Q: What does DFT-HSE06 give for TiSi(111)/Si(001) interface with Y substituted for Ti (1.12×10¹⁴ per cm²) (remark: an idealized interface; the same calculation in r2SCAN failed its lab check)?
A: The site energy when replacing titanium in the second atomic layer of TiSi, with the main interface site taken as zero is 0.00 eV and the energy for Ti-site substitution in the TiSi interior with respect to the main interfacial site is 1.55 eV.